SnGe5 (space group Cmc21) by MACE-MPA-0 (machine-learned potential) -> enthalpy of formation 0.01 eV atom⁻¹
GeRhTe3 (space group R-3, #148) by rMS-RPBEl (remark: doubtful: it includes the strain energy of another functional's geometry) -> enthalpy of formation -0.30 eV atom⁻¹
ordered HfS1.5Te0.5 (space group Pm, #6) by rev-vdW-DF2 -> enthalpy of formation -1.55 eV atom⁻¹
Hf5Zn (space group P4/mmm, #123) by r²SCAN-L (remark: doubtful: it includes the strain energy of another functional's geometry) -> enthalpy of formation -0.05 eV atom⁻¹
Mg2GaAl2InO8 (space group Cm, #8) by LDA (remark: doubtful: it includes the strain energy of another functional's geometry) -> enthalpy of formation -2.76 eV atom⁻¹
Sr2Rh4ZnSn3 (space group P-4m2, #115) by OFR2 (remark: doubtful: it includes the strain energy of another functional's geometry) -> enthalpy of formation -0.59 eV atom⁻¹
Ta2TiPt2Se10 (space group Cm, #8) by rVV10 -> enthalpy of formation -0.62 eV atom⁻¹
Fr2NiH4 (space group I4/mmm) by PBEsol -> enthalpy of formation -0.16 eV atom⁻¹
RhCuSe4 (space group P2/m) by PBEsol -> enthalpy of formation -0.30 eV atom⁻¹
Ba3CaMg (space group Cmcm) by HSE06 (remark: doubtful: it includes the strain energy of another functional's geometry) -> enthalpy of formation 0.03 eV atom⁻¹
Ti5PtZn2 (space group I4/mmm) by MACE-MPA-0 (machine-learned potential) -> enthalpy of formation -0.34 eV atom⁻¹
Mg2VI6 (space group P-31m, #162), atomically thin sheet, 1 monolayer by rVV10 -> enthalpy of formation -1.12 eV atom⁻¹
Zr4NbZn3 (space group P4/mmm) by HSE06 -> enthalpy of formation -0.18 eV atom⁻¹
Li3LaAs2 (space group P-3m1, #164) by AM05 (remark: doubtful: it includes the strain energy of another functional's geometry) -> enthalpy of formation -1.03 eV atom⁻¹
Rh2PdAl3 (space group P4/mmm) by r2SCAN -> enthalpy of formation -1.07 eV atom⁻¹
CsKZn2As2 (space group P-3m1) by LDA (remark: doubtful: it includes the strain energy of another functional's geometry) -> enthalpy of formation -0.44 eV atom⁻¹
Zn4SnPbGe2As8 (space group C2, #5) by PET-MAD-S 1.6+D3(BJ) (machine-learned potential) -> enthalpy of formation -0.19 eV atom⁻¹
TaMoS4 (space group Pmma) by HSE06+D3(BJ) (remark: doubtful: it includes the strain energy of another functional's geometry) -> enthalpy of formation -1.15 eV atom⁻¹
BeZnTe2 (space group Cm, #8) by r2SCAN -> enthalpy of formation -0.50 eV atom⁻¹
InAl6Sb7 (space group R3m, #160) by LDA (remark: doubtful: it includes the strain energy of another functional's geometry) -> enthalpy of formation -0.13 eV atom⁻¹
BaSrBi4O8 (space group Cm) by r²SCAN+D3(BJ) -> enthalpy of formation -1.90 eV atom⁻¹
Zr2MoGe2 (space group P4/mbm, #127) by MACE-MPA-0 (machine-learned potential) -> enthalpy of formation -0.67 eV atom⁻¹
SrTa2O6 (space group P-31m, #162) by HSE06 -> enthalpy of formation -3.11 eV atom⁻¹
La2PdAl2 (space group C2/m, #12) by rev-vdW-DF2 (remark: doubtful: it includes the strain energy of another functional's geometry) -> enthalpy of formation -0.60 eV atom⁻¹